DFT results

r2SCAN, with independent particles run on hexagonal Lu3HfPt4Sn4 in P-62m, no. 189 finished: imaginary part of the film's refractive index at 193 nm = 2.15, Re(ñ) of the film at 193 nm = 1.76, layer thickness d (OD = 3, λ = 193 nm) = 50 nm
phonons alone in r2SCAN, at 300 K run on tetragonal Nb3Ga2 in P4/mbm, no. 127, spin-orbit: if heavy finished: phonon-limited electrical resistivity at 300 K = 18.74 uOhm cm, r2SCAN electron mean free path at 300 K, including any spin-orbit correction = 10.2 nm